Computed values

paratellurite (TeO2), H-on-O substitution / DFT-r2SCAN / distance from the H atom to its nearest neighbour, Te (charge +1): 1.69 Å / displacement of the H atom from the lattice site (charge +1): 0.38 Å / distance from the H atom to its nearest neighbour, Te (charge -1): 1.71 Å / displacement of the H atom from the lattice site (charge -1): 1.00 Å
α-Bi2Te3, H at an interstitial site / DFT-HSE06 / distance from the H atom to its nearest neighbour, Te (charge +1): 1.94 Å / distance from the H atom to its nearest neighbour, Bi (charge -1): 1.82 Å
trigonal Te (P3121), interstitial H / r²SCAN+rVV10 / distance from the H atom to its nearest neighbour, Te (charge +1): 1.74 Å / distance from the H atom to its nearest neighbour, Te (charge -1): 1.89 Å
rhombohedral Sb2Te3 (R-3m, rhombohedral), H at an interstitial site / DD-RSH-CAM / distance from the H atom to its nearest neighbour, Te (charge +1): 1.90 Å / distance from the H atom to its nearest neighbour, Sb (charge -1): 1.73 Å